Simulation summary

When ordered Sr1.5Ca0.5Li (P4/mmm) (cell parameters taken from Sr3CaZn2) is calculated with PBEsol, the ρ0 × λ (∥ c) is 19.23 10⁻¹⁶ Ω m².

When the Ir-Pt-Al compound IrPt2Al2 (C2/m) is calculated with r2SCAN+rVV10, the calculated bandgap is 0.00 eV.

We ran PBEsol on Co3PtSi4 (cobalt platinum silicide) (R3) (remark: without LO-TO splitting) and found that its highest optical phonon frequency at Γ is 404 1/cm.

We ran HSE06 on cubic BN (uniaxially strained by +2% along [001], zero transverse strain) and found that its calculated bandgap is 5.73 eV. In the lab, unstrained BN (cubic, F-43m) shows a band gap of 6.2 eV (indirect).

When SrV2O6 (strontium vanadium oxide) (C2/m) (biaxial ε∥ = +1.6%, (010) plane) is calculated with r2SCAN+D3(BJ), the lowest Γ-point phonon frequency excluding acoustic modes (imaginary reported as negative) is 85.31 1/cm, the ε∞ (isotropic average) is 4.511 and the n∞ (orientational average) is 2.124.

We ran r2SCAN+D3(BJ) on Pt3TeS5 (Cm) (uniaxial strain ε = -1.5% along [010]) and found that its longest Pt–neighbour distance in the first coordination sphere is 2.639 angstrom and its mean transverse strain ε_trans is 0.935 %.

We ran rVV10 on PtTiSSe3 (P3m1) and found that its volume per atom is 21.7 A^3/atom.

When the Mn-Co-Ni-Mg compound MnCoNiMg (F-43m) is calculated with LDA+SOC, the electronic density of states near the Fermi level (within about 0.2 eV) is 0.608 states/eV per atom, the largest on-site spin moment is 2.829 μ_B and the largest single-atom μ_orb (magnitude) is 0.026 μ_B.

When HfSb2 (hafnium antimonide) (I4/mcm) is calculated with LAK, the electronic density of states near the Fermi level (within about 0.2 eV) is 0.231 states/eV per atom.

We ran SevenNet-0 (machine-learned potential) on Na3La3S3Te2Se (Cm) and found that its volume per atom is 29.6 A^3/atom.

We ran HSEsol on Co2B (cobalt boride) (I4/mcm) and found that its calculated bandgap is 0.00 eV. Experiment gives Co2B (I4/mcm) a band gap of 0 eV (a metal, no gap).

We ran SevenNet-l3i5 (machine-learned potential) on the Sr-Zr-Pd compound SrZrPd2 (P4/mmm) and found that its ΔHf is -0.58 eV per atom.

When Hf2ZnC (hafnium zinc carbide) (P6_3/mmc) is calculated with PBEsol, the ΔHf is -0.57 eV per atom.

When MgRbN3O6 (R3) (cell parameters taken from CsMgN3O6) is calculated with LDA, the calculated bandgap is 2.61 eV.

We ran rVV10 on PbSH2 (Cm) (remark: doubtful; without LO-TO splitting) and found that its highest optical phonon frequency at Γ is 4186 1/cm.

We ran PBEsol on CaAl2Se4 (calcium aluminum selenide) (I422) and found that its calculated Eg^dir is 2.767 eV.